Simulation summary

Crystal	Method	Remark	Result
ZnTe (dopant: Li, doping density: 10^16.89/cm³, growth: 1000 °C at anion share 0.31)	VASP (PBEsol)	-	log₁₀ of the hole density in cm⁻³ 18.61; acceptor transition level relative to the VBM 0.0447 eV; base-10 logarithm of the equilibrium solubility in cm⁻³ 21.09; supersaturation expressed as a chemical potential difference -1.12 eV
WS₂ doped to 10^15.3 cm⁻³ with niobium, grown at 675 °C in 10^−0.5 bar of hydrogen with the anion chemical potential a fraction 0.6 of the way from the anion-poor to the anion-rich limit, and subsequently annealed at 650 °C	VASP (PBEsol)	hydrogen from H2 or its compound with the anion, whichever gives it the lower chemical potential	log₁₀ of the hole density in cm⁻³ 15.29; acceptor transition level relative to the VBM 0.110 eV; supersaturation expressed as a chemical potential difference -1.54 eV
SnSe, doped with 10^19.41 cm⁻³ Li, grown at 610 °C with anion share 1	HSE (33% exact exchange) defect energies in mass action	-	log₁₀ of the hole density in cm⁻³ 19.67; base-10 logarithm of the compensating charge per cubic centimeter 15.74; base-10 logarithm of the equilibrium solubility in cm⁻³ 19.51; supersaturation expressed as a chemical potential difference -0.0243 eV
GaP doped to 10^18.5 cm⁻³ with zinc, grown at 1000 °C in 10^−2 bar of hydrogen with the anion chemical potential a fraction 0.2 of the way from the anion-poor to the anion-rich limit, and subsequently annealed at 500 °C	VASP (PBEsol with hybrid band edges)	-	log₁₀ of the hole density in cm⁻³ 18.35; base-10 logarithm of the equilibrium solubility in cm⁻³ 19.43; supersaturation expressed as a chemical potential difference -0.377 eV
WSe2, doped with 10^20.3 cm⁻³ Nb, grown at 1100 °C with anion share 0.7	our DFT code (r2SCAN)	-	log₁₀ of the hole density in cm⁻³ 20.30; acceptor transition level relative to the VBM 0.0823 eV; supersaturation expressed as a chemical potential difference -0.506 eV
crystal of ZnTe grown under hydrogen at 10^0 bar, anion share 0.2 and a temperature of 1000 °C, with arsenic doping of 10^16.65 per cm³	VASP (PBEsol with hybrid band edges)	-	log₁₀ of the hole density in cm⁻³ 17.14; acceptor transition level relative to the VBM 0.0495 eV; base-10 logarithm of the equilibrium solubility in cm⁻³ 19.59; supersaturation expressed as a chemical potential difference -1.30 eV
SnS doped to 10^18.35 cm⁻³ with sodium, grown at 250 °C in 10^−2 bar of hydrogen with the anion chemical potential a fraction 1 of the way from the anion-poor to the anion-rich limit, and subsequently annealed at 250 °C	VASP (PBEsol with hybrid band edges)	hydrogen from H2 or its compound with the anion, whichever gives it the lower chemical potential	log₁₀ of the hole density in cm⁻³ 18.37; supersaturation expressed as a chemical potential difference -0.253 eV
4H-SiC, doped with 10^18.82 cm⁻³ Al, grown at 1600 °C with anion share 1	VASP (PBEsol with hybrid band edges)	-	log₁₀ of the hole density in cm⁻³ 16.49; acceptor transition level relative to the VBM 0.354 eV; base-10 logarithm of the compensating charge per cubic centimeter 15; supersaturation expressed as a chemical potential difference -0.414 eV